Crystal; Symmetry; Case; Functional; Remark; Result
amorphous multicomponent oxide with In, Ga and Zn cations in a mole ratio of 5:1:3; -; "In atom (with a share of the trapped electrons; neighbours O at 2.14, 2.19, 2.24 and 2.25 Å; nearest metal In at 2.91 Å; 2.26 Å from the defect) at an O vacancy holding one H (charge -1; as H on metal; the missing O was bonded to 2 In and 2 Zn; nearest metals Zn at 1.7 Å, Zn at 2.0 Å, In at 2.3 Å, In at 2.4 Å and Ga at 3.5 Å)"; LAK ΔSCF on r2SCAN geometries; "not checked against measurements; a learned potential made the glass; it may ionize in a larger cell; metals trap two of the electrons, and in HSE06 such forms are almost never as stable as charge +1; without the cell's charged background, about 0.2 eV higher per unit of positive charge"; EB(In 3d) − ⟨EB(In 3d, defect-free film)⟩ -0.18 eV
HfZrO4; Pc; La on Hf's site next to a vacancy of O, polar orthorhombic phase, Hf and Zr in alternate (001) planes, charge 0, spin 1/2, on the O site with 2 Hf and 1 Zr at a mean 2.11 Å, about C1 symmetry, nucleus: Zr with 7 O at 2.04 to 2.27 Å, 3.53 Å from the atom with the most spin; DD-PBE0 on HSE06 geometries; -; "CQ(⁹¹Zr) 21.4 MHz; integrated spin magnetization in the atom's Voronoi volume 0.007 electrons"
reaction Ru(PhEt)(chd)* → Ru(cyclo[C(CH2CH2)CHCHCHCHCH])(chd)* + H* on Ru(10-15) precovered with 11.8 H per nm²; -; 1.69 nm² cell, PhEt: ethylbenzene, chd: 1,3-cyclohexadiene; rev-vdW-DF2; "this method missed its lab check on clean surfaces' barriers; an adsorbate's ring lies on the surface, and has nearly left its metal"; reaction barrier measured from the adsorbed reactant 0.85 eV
pristine (001) surface of β-Mo2N; -; ordered monolayer of the thiol C18H38S (R-SH → RS* + ½ H2, R = octadecyl); optB88-vdW on rev-vdW-DF2 geometries; "this kind of calculation missed its lab check; r2SCAN+rVV10's magnetism here may be an artefact"; surface density that minimises the energy per molecule, of the two values 3.69 and 5.54 3.69 molecules/nm²